First-principles data

AlH(CH₃)₂ adsorbed on the CH₃-precovered Al-terminated Al₃Ta(110) surface (8.6 CH₃/nm²), 1.4 nm² of surface per periodic cell by rev-vdW-DF2 (remark: an adsorbed state may be short-lived; the layer has a lower arrangement that the search missed) => Al–C bond distance in the adsorbate 1.97 Å, Al–H bond distance in the adsorbate 1.61 Å
Al(CH₃)₂Cl adsorbate on Al/Ni-terminated NiAl(110) with a preadsorbed Me-amd density of 3.0 nm⁻², 1.64 nm² cell, Me-amd: N,N'-dimethylacetamidinate by rev-vdW-DF2 => Al–C bond distance in the adsorbate 1.95 Å, Al–Cl bond distance in the adsorbate 2.14 Å